Simulation summary

According to r2SCAN+rVV10, a Bi3Sn4(411) slab (#220) has a specific surface energy of 0.46 J/m².